Computed values

| formula | symmetry | theory | remark | excess enthalpy over a mechanical mixture of Pc Li2AlGaTe4 and Pc Li2AlGaSe4 [meV atom⁻¹] |
|---|---|---|---|---|
| GaAlLi2TeSe3 | P1 | MS1 | doubtful: it includes the strain energy of another functional's geometry | 10.64 |